zinc-blende gallium monoarsenide in F-43m, cubic, start: r²SCAN
functional: G₀W₀@r2SCAN
minimum direct gap from r²SCAN-based G₀W₀: 1.47 eV
minimum direct gap minus fundamental gap from G0W0 on top of r2SCAN: 0.00 eV
experiment: band gap = 1.43 eV (zincblende)